First-principles data

| formula | symmetry | case | functional | result |
|---|---|---|---|---|
| orthorhombic KEuPd5Cu5 | Cmm2 | (001) in-plane biaxial strain of +0.75% | DFT-PBEsol | longest distance from Eu to its first shell of neighbours 3.450 Å; strain normal to the (001) plane -0.609 % |
| orthorhombic Eu2MgO3 | Immm | (010) in-plane biaxial strain of -2.4% | DFT-PBEsol | longest distance from Eu to its first shell of neighbours 2.479 Å; strain normal to the (010) plane 1.371 % |